First-principles data

1. the reaction SiH2Cl2* → SiHCl2* + H* on Si-terminated PtSi(011) (axes b < a < c) precovered with 5.1 F per nm², 1.58 nm² cell: harmonic transition-state theory on optB88-vdW//rev-vdW-DF2 (remark: the same calculation in rev-vdW-DF2 missed its lab check on clean surfaces' barriers) 200 °C forward rate constant, log10(k/s⁻¹) 5.8, 300 °C forward rate constant, log10(k/s⁻¹) 6.8, 400 °C forward rate constant, log10(k/s⁻¹) 7.5, lg(k_rev/s⁻¹) at 300 °C, site-normalised, unit coverages 8.4
2. elementary step Al(N(CH3)3)(ads) → Al(ads) + N(CH3)3(ads) on the mixed Al/Ru-terminated RuAl(110) surface: harmonic transition-state theory on RPBE//rev-vdW-DF2 200 °C forward rate constant, log10(k/s⁻¹) 4.0, 300 °C forward rate constant, log10(k/s⁻¹) 5.6, 400 °C forward rate constant, log10(k/s⁻¹) 6.7, lg(k_rev/s⁻¹) at 300 °C, site-normalised, unit coverages 10.9
3. the reaction Ru(C6H6)(chd)* + O* → Ru(cyclo[CCHCHCHCHCH])(chd)* + OH* on Ru(10-11), chd: 1,3-cyclohexadiene: harmonic transition-state theory on RPBE//rev-vdW-DF2 common logarithm of the rate constant of the forward reaction in s⁻¹ per site, at 200 °C and unit coverages -0.8, common logarithm of the rate constant of the forward reaction in s⁻¹ per site, at 300 °C and unit coverages 1.7, common logarithm of the rate constant of the forward reaction in s⁻¹ per site, at 400 °C and unit coverages 3.5
4. reaction H2O* + O* → 2 OH* on Al/Cu-terminated θ-CuAl2(101): harmonic transition-state theory on optB88-vdW//rev-vdW-DF2 (remark: the same calculation in rev-vdW-DF2 missed its lab check on barriers) common logarithm of the rate constant of the forward reaction in s⁻¹ per site, at 200 °C and unit coverages 11.4, common logarithm of the rate constant of the forward reaction in s⁻¹ per site, at 300 °C and unit coverages 11.5, common logarithm of the rate constant of the forward reaction in s⁻¹ per site, at 400 °C and unit coverages 11.5, lg(k_rev/s⁻¹) at 300 °C, site-normalised, unit coverages 10.2